DFT results

At the hybrid DFT (HSE06) level, La1 Na1 O6 Pt2 (Pmn2₁) (wavelength: 193) shows a refractive index n at 193 nm from the HSE06 band structure of 1.69 and a birefringence Δn (λ = 193 nm, HSE06 bands) of 0.165.

At the hybrid DFT (HSE06) level, post-perovskite Fe₂O₃ (wavelength: 193) shows a refractive index n at 193 nm from the HSE06 band structure of 2.09 and a birefringence Δn (λ = 193 nm, HSE06 bands) of 0.508.

According to hybrid DFT (HSE06), Mn3 Nb1 O8 (P1) (wavelength: 193) has a refractive index n at 193 nm from the HSE06 band structure of 2.13 and a birefringence Δn (λ = 193 nm, HSE06 bands) of 0.285.

At the hybrid DFT (HSE06) level, F6 In3 Mo1 (Fm-3m) (wavelength: 193) shows a refractive index n at 193 nm from the HSE06 band structure of 1.57 and a birefringence Δn (λ = 193 nm, HSE06 bands) of 0.031.

At the hybrid DFT (HSE06) level, Cu1 O2 Sc1 (P2/c) (wavelength: 193) shows a refractive index n at 193 nm from the HSE06 band structure of 2.27 and a birefringence Δn (λ = 193 nm, HSE06 bands) of 0.491.

According to hybrid DFT (HSE06), Mg1 S2 (Pa-3) (wavelength: 193) has a refractive index n at 193 nm from the HSE06 band structure of 3.47 and a birefringence Δn (λ = 193 nm, HSE06 bands) of 0.000.

At the hybrid DFT (HSE06) level, Mo1 O3 (Pbcm) (wavelength: 193) shows a refractive index n at 193 nm from the HSE06 band structure of 1.81 and a birefringence Δn (λ = 193 nm, HSE06 bands) of 0.746.

According to hybrid DFT (HSE06), Cs1 F6 Fe1 (Cmmm) (wavelength: 193) has a refractive index n at 193 nm from the HSE06 band structure of 1.85 and a birefringence Δn (λ = 193 nm, HSE06 bands) of 0.208.